1. BaSc2F8 [Cmmm, No. 65]: r2SCAN+rVV10 total magnetic moment per atom 0.00 μB per atom
2. TbGaF6 [Imma]: DFT-PBE (remark: 4f moments left out) total magnetic moment per atom 0.00 μB per atom
3. strontium carbonate [R32, No. 155]: DFT-r2SCAN total magnetic moment per atom 0.00 μB per atom
4. Pt5In4Al2 [P3m1, No. 156]: DFT-r2SCAN total magnetic moment per atom 0.00 μB per atom
5. VCuSi2 [P4/nmm, No. 129]: DFT-r2SCAN total magnetic moment per atom 0.00 μB per atom
6. BaCuScS3 [Cmcm, No. 63]: DFT-r2SCAN total magnetic moment per atom 0.00 μB per atom
7. Mn2PbAs2 [I4/mmm]: DFT-r2SCAN total magnetic moment per atom 0.00 μB per atom
8. RaSrHf2O6 [Pmma]: DFT-r2SCAN total magnetic moment per atom 0.00 μB per atom
9. LuRh3H [Pm-3m, No. 221]: DFT-r2SCAN total magnetic moment per atom 0.00 μB per atom
10. Cs3SrTlPb3 [Cmc21, No. 36]: DFT-r2SCAN total magnetic moment per atom 0.00 μB per atom
11. Rb4CaBr6 [R-3c, No. 167]: r2SCAN+rVV10 total magnetic moment per atom 0.00 μB per atom
12. TlCaI3 [Cmcm]: vdW-DF-cx total magnetic moment per atom 0.00 μB per atom
13. AgNi2O4 [P2/m]: DFT-r2SCAN (remark: the magnetic order is undecided) total magnetic moment per atom 0.14 μB per atom
14. Sc4Rh7Si6 [Im-3m]: DFT-PBEsol total magnetic moment per atom 0.00 μB per atom
15. PdAuF5 [P-1, No. 2]: DFT-HSE06 total magnetic moment per atom 0.00 μB per atom
16. AgCoCrS3 [P3m1, No. 156]: DFT-r2SCAN total magnetic moment per atom 0.00 μB per atom
17. cesium difluorophosphate [I41md, No. 109]: r2SCAN+rVV10 total magnetic moment per atom 0.00 μB per atom
18. CdTa2O6 [P-31m]: DFT-r2SCAN total magnetic moment per atom 0.00 μB per atom
19. YGe2SbSe6 [R3, No. 146]: rev-vdW-DF2 total magnetic moment per atom 0.00 μB per atom
20. NiSnAs2O6 [R3]: r2SCAN+rVV10 total magnetic moment per atom 0.00 μB per atom
21. LiMnF4 [C2/m, No. 12]: DFT-r2SCAN total magnetic moment per atom 0.67 μB per atom
22. SmMgSn2 [P4/mmm]: DFT-r2SCAN (remark: 4f moments left out) total magnetic moment per atom 0.00 μB per atom
23. disodium oxide [Pnma, No. 62]: DFT-r2SCAN total magnetic moment per atom 0.00 μB per atom
24. TbPd2AgIn2 [P-3m1, No. 164]: DFT-PBE (remark: 4f moments left out) total magnetic moment per atom 0.00 μB per atom
25. Ta9Os9Rh2 [I4/m, No. 87]: DFT-PBE total magnetic moment per atom 0.00 μB per atom
26. Li5AgAs2 [P-6m2, No. 187]: r2SCAN+rVV10 total magnetic moment per atom 0.00 μB per atom
27. K2PtH3 [Cmmm]: DFT-r2SCAN total magnetic moment per atom 0.00 μB per atom
28. Cs2Sr(O2)2 [Fddd]: DFT-r2SCAN total magnetic moment per atom 0.00 μB per atom
29. Ba2CoSbO6 [C2/m, No. 12]: r2SCAN+U total magnetic moment per atom 0.00 μB per atom
30. Fe11Co3Pt2 [Pm-3m, No. 221]: DFT-r2SCAN total magnetic moment per atom 2.41 μB per atom
31. Cs2HgSnF6 [Fm-3m, No. 225]: DFT-r2SCAN total magnetic moment per atom 0.00 μB per atom
32. lead carbonate [Cc, No. 9]: DFT-r2SCAN total magnetic moment per atom 0.00 μB per atom